Simulation summary

Calculations on Mg₄TeSSe₂ (P2/m) with PET-OMAD-S (machine-learned potential) yield a volume per atom of 21 Å³ per atom.
With r2SCAN+rVV10, we obtain for Ta₆In₅ (P6₃/mmc) a DOS within ~0.4 eV of E_F of 0.453 states/eV per atom.
With EAM (force field), we obtain for a TiWAl₆(010) slab (C2/m) (7.6 Å slab) a specific surface energy of 1.1 J/m^2.
Calculations on a 2D slab of GeSb₂Se₂Te₂ (R3m) (1-layer-thick film) with HSEsol (remark: doubtful) yield a calculated band gap E_g of 0.3 eV.
Calculations on the As_C defect (site 3 of 5) in MoSi₄C₅ (P3m1) (1-in-20 replacement) with r2SCAN meta-GGA yield an a of 3.108 angstrom, a lattice parameter c of 13.38 angstrom, a mean dopant–neighbour distance over the 4 closest atoms of 2.394 angstrom and a relative change in volume per atom of 3.245 %.
Calculations on a gallium(III) oxide(11-20) slab (R-3) (7.6 Å slab) with PBE+D3 yield a valence band maximum below the vacuum level of 7.7 eV.
Calculations on N substituting for O (2-fold site) in PbTiO3 (Cmm2) (under -2.4% of biaxial strain in the (110) plane, 1 in 24) with GGA-PBE yield a cell spin magnetic moment of 1 μB and a maximum local spin moment of 0.486 μB.
Calculations on an InGa₂AlSb₄(11-20) slab (R3m) (8.8 Å slab) with GGA-PBE yield a valence band maximum below the vacuum level of 4.6 eV.
Calculations on a Na₂TaNbO₆(11-20) slab (R-3) (8.3 Å slab) with GGA-PBE yield an average nearest-neighbor distance of 1.996 angstrom, a slab thickness between the outermost nuclei of 7.626 angstrom and a minimum interatomic distance of 1.772 angstrom.
With GGA-PBEsol, we obtain for the Zn_Si defect in nickel disilicide (Immm) (1-in-16 doping, with +2% equibiaxial strain parallel to (110)) a substitution energy E_sub of -0.1 eV.
With SCAN, we obtain for an ordered Sn₀.₂₅Si₀.₇₅(010) slab (Fmm2) (d_slab = 19.2 Å, hydrogen termination) a valence band maximum below the vacuum level of 4.4 eV.
Calculations on a 2D slab of PdPtSe₂S₂ (P-1) (2-layer-thick film) with DFT-LDA yield an electron affinity χ of 4.6 eV.